Simulation summary

With rev-vdW-DF2, we obtain for CCHCHC* on γ-TiAl(110) with Al termination a d_min(C–Ti), adsorbate C to surface Ti of 2.05 Å, a d_min(C–Al), adsorbate C to surface Al of 2.09 Å, a longest C-C bond length in the adsorbate of 1.46 Å and a C–H bond distance in the adsorbate of 1.10 Å.

With r²SCAN+rVV10, we obtain for hexafluoroacetylacetone (enol) adsorbed on TiN(111), with a full layer of O in the places of the next N (coverage 1.08 per nm², intact) (remark: an idealized termination; a bond of the surface opens) a d_min(C_ads-Ti_surf) of 2.12 Å, a d_min(O_ads-Ti_surf) of 1.88 Å, a largest change in C–O bond distance upon adsorption of 0.138 Å, a largest change in C-C bond length on adsorption of -0.045 Å and a largest change in O–H bond distance upon adsorption of -0.033 Å.

Calculations on CHCHC adsorbed on Si-terminated TiSi(210) (axes b < c < a) with rev-vdW-DF2 yield a d_min(C–Ti), adsorbate C to surface Ti of 2.00 Å, a d_min(C–Si), adsorbate C to surface Si of 1.92 Å, a longest C-C bond length in the adsorbate of 1.43 Å and a max. C-H bond length (adsorbate) of 1.11 Å.

With rev-vdW-DF2, we obtain for CNH adsorbed on Si/Ti-terminated Ti5Si3(0001) (remark: the program warned about an electronic state) a d_min(C–Ti), adsorbate C to surface Ti of 1.93 Å, a d_min(N–Ti), adsorbate N to surface Ti of 2.16 Å, a C–N bond distance in the adsorbate of 1.34 Å and a N–H bond distance in the adsorbate of 1.02 Å.

With r²SCAN+rVV10, we obtain for Ru(EtCp)2 adsorbed on bare rutile TiO2(110) (coverage 0.87 per nm², intact) a d_min(C_ads-Ti_surf) of 2.73 Å, a largest change in Ru–C bond distance upon adsorption of -0.015 Å and a largest change in C-C bond length on adsorption of 0.015 Å.

With r²SCAN+rVV10, we obtain for pyridine adsorbed on bare C54-TiSi2(001) (coverage 0.64 per nm², intact) (remark: the thin slab distorts; the surface is metastable, as it has a lower form) a d_min(C_ads-Ti_surf) of 2.53 Å, a d_min(N_ads-Ti_surf) of 2.29 Å, a d_min(C_ads-Si_surf) of 1.97 Å, a d_min(N_ads-Si_surf) of 1.96 Å, a largest change in C–N bond distance upon adsorption of 0.157 Å and a largest change in C-C bond length on adsorption of 0.100 Å.

Calculations on aniline on the clean Ti(0001) surface (coverage 0.84 per nm², intact) with vdW-DF2 yield a d_min(C_ads-Ti_surf) of 2.29 Å.